Simulation summary

Q: What does HSE06 on r2SCAN geometries give for the perfect 60° dislocation in GaAs (F-43m) (Burgers vector 1/2⟨110⟩, line along ⟨110⟩, glide plane (111), core structure: glide set, with a 5/7 ring and a single period, dipole array with cores 20 Å apart) (remark: this method missed its lab check)?
A: The HOMO position above bulk E_v, both cores considered, bulk bandgap 1.36 eV is 0.17 eV and the lowest unoccupied state above the bulk valence band maximum, over both dislocation cores, for a bulk band gap of 1.36 eV is 1.08 eV.

Q: What does DFT (r2SCAN) give for the extrinsic Frank partial in AlAs (F-43m) (Burgers vector b = 1/3⟨111⟩, dislocation line ∥ ⟨110⟩, stacking fault plane (111), most stable core found, periodic dipole array, core–core distance 19 Å) (remark: the same calculation in HSE06 missed its lab check; the cell has little or no gap, so it may not be converged)?
A: The HOMO position above bulk E_v, both cores considered, bulk bandgap 1.81 eV is 1.01 eV and the lowest unoccupied state above the bulk valence band maximum, over both dislocation cores, for a bulk band gap of 1.81 eV is 1.03 eV.

Task: estimate the DFT (r2SCAN) result for the 90° Shockley partial dislocation in C (Fd-3m) (Burgers vector 1/6⟨112⟩, line along ⟨110⟩, glide plane (111), core structure: glide set, with the single-period reconstruction, dipole array with cores 12 Å apart) (remark: the same calculation in HSE06 missed its lab check).
Answer: E_HOMO − E_VBM(bulk), with bulk E_g = 4.38 eV 0.03 eV and E_LUMO − E_VBM(bulk) (bulk E_g = 4.38 eV) 3.73 eV

Task: estimate the DFT (r2SCAN) result for the full screw dislocation in GaSb (F-43m) (Burgers vector 1/2⟨110⟩, line along ⟨110⟩, core structure: shuffle set, in the middle of a six-membered ring, dipole array with cores 21 Å apart) (remark: the same calculation in HSE06 missed its lab check).
Answer: E_HOMO − E_VBM(bulk), with bulk E_g = 0.42 eV 0.09 eV and E_LUMO − E_VBM(bulk) (bulk E_g = 0.42 eV) 0.28 eV

Task: estimate the HSE06 on r2SCAN geometries result for the extrinsic Frank partial in BN (F-43m) (Burgers vector b = 1/3⟨111⟩, dislocation line ∥ ⟨110⟩, stacking fault plane (111), most stable core found, periodic dipole array, core–core distance 12 Å) (remark: this method missed its lab check; the cell has little or no gap, so it may not be converged).
Answer: HOMO position above bulk E_v, both cores considered, bulk bandgap 5.79 eV 2.49 eV and lowest unoccupied state above the bulk valence band maximum, over both dislocation cores, for a bulk band gap of 5.79 eV 3.39 eV

Q: What does DFT (r2SCAN) give for the 90° Shockley partial dislocation in Si (Fd-3m) (Burgers vector 1/6⟨112⟩, line along ⟨110⟩, glide plane (111), core structure: glide set, with the single-period reconstruction, dipole array with cores 19 Å apart) (remark: the same calculation in HSE06 missed its lab check)?
A: The E_HOMO − E_VBM(bulk), with bulk E_g = 0.77 eV is 0.08 eV and the E_LUMO − E_VBM(bulk) (bulk E_g = 0.77 eV) is 0.59 eV.

Q: What does HSE06 on r2SCAN geometries give for the threading screw dislocation (TSD) in AlN (P6₃mc) (pure screw, b = [0001] along its own line, minimum-energy core found, supercell with a ±b pair spaced 19 Å apart) (remark: this method missed its lab check)?
A: The E_HOMO − E_VBM(bulk), with bulk E_g = 5.59 eV is 0.96 eV and the E_LUMO − E_VBM(bulk) (bulk E_g = 5.59 eV) is 4.46 eV.

Q: What does dielectric-dependent r2SCAN hybrid on r2SCAN geometries give for the vacancy-type Frank partial dislocation in TeZn (F-43m) (Burgers vector b = 1/3⟨111⟩, dislocation line ∥ ⟨110⟩, stacking fault plane (111), most stable core found, periodic dipole array, core–core distance 20 Å) (remark: the same calculation in HSE06 missed its lab check)?
A: The HOMO position above bulk E_v, both cores considered, bulk bandgap 2.5 eV is 0.86 eV and the lowest unoccupied state above the bulk valence band maximum, over both dislocation cores, for a bulk band gap of 2.5 eV is 1.81 eV.

Task: estimate the HSE06 on r2SCAN geometries result for the 90° Shockley partial dislocation in BP (F-43m) (Burgers vector 1/6⟨112⟩, line along ⟨110⟩, glide plane (111), core structure: glide set, with the double-period reconstruction, dipole array with cores 16 Å apart) (remark: this method missed its lab check).
Answer: HOMO position above bulk E_v, both cores considered, bulk bandgap 1.96 eV 0.22 eV and lowest unoccupied state above the bulk valence band maximum, over both dislocation cores, for a bulk band gap of 1.96 eV 1.48 eV

Q: What does HSE06 on r2SCAN geometries give for the sessile Lomer edge dislocation in CSi (F-43m) (Burgers vector 1/2⟨110⟩, line along ⟨110⟩, glide plane (001), core structure: 5/7 ring, dipole array with cores 15 Å apart) (remark: this method missed its lab check; the crystal between the cell's cores is strongly sheared)?
A: The HOMO position above bulk E_v, both cores considered, bulk bandgap 2.23 eV is 0.34 eV and the lowest unoccupied state above the bulk valence band maximum, over both dislocation cores, for a bulk band gap of 2.23 eV is 2.18 eV.

Q: What does HSE06 on r2SCAN geometries give for the full screw dislocation in AlSb (F-43m) (Burgers vector 1/2⟨110⟩, line along ⟨110⟩, core structure: shuffle set, in the middle of a six-membered ring, dipole array with cores 21 Å apart) (remark: this method missed its lab check)?
A: The E_HOMO − E_VBM(bulk), with bulk E_g = 1.79 eV is 0.23 eV and the E_LUMO − E_VBM(bulk) (bulk E_g = 1.79 eV) is 1.32 eV.

Q: What does HSE06 on r2SCAN geometries give for the full screw dislocation in AsIn (F-43m) (1/2⟨110⟩ dislocation, line along ⟨110⟩, most stable core structure found, dipole array with a core–core distance of 21 Å) (remark: this method missed its lab check)?
A: The E_HOMO − E_VBM(bulk), with bulk E_g = 0.36 eV is 0.12 eV and the E_LUMO − E_VBM(bulk) (bulk E_g = 0.36 eV) is 0.41 eV.